First-principles data

At the DD-PBE0 on HSE06 geometries level, a Coᵢ-In_Si pair in Si (charge 0, spin 1, about C3v symmetry, nucleus: Si with 4 Si at 2.35 to 2.36 Å, 4.51 Å from the atom with the most spin, mean of 3 alike) shows a net spin on the atom (in its Voronoi cell) of 0.006 electrons.